Formula & Symmetry & Method & Remark & Result \\
\hline
CoF$_{6}$PbZn & P-31c, trigonal & r2SCAN+U & - & hole mass (in the ab plane) 4.8 m_e; hole mass (along c) 4.0 m_e \\
Co$_{4}$TaTi$_{5}$ & P4/mmm, tetragonal & DFT (r2SCAN) & metallic, and in good metals electrons carry most of the heat & bulk over shear modulus 2.01; longitudinal sound speed 5.86 km/s; transverse sound speed 3.20 km/s; mean sound speed 3.57 km/s; Debye temperature 439 K; minimum lattice thermal conductivity 1.2 W/(m K) \\
Ca3Mg5Ag & P-62m & DFT (r2SCAN) & - & absorption of a small sphere in water (400 to 700 nm) 30 μm²/μm³; absorption of a small sphere in water (700 to 1350 nm) 3.6 μm²/μm³ \\
Ca2NbIr4Ge3 & P-4m2 & DFT (r2SCAN) & - & wavelength (dip in reflectance) 500 nm; reflectance (dip in reflectance) 42 % \\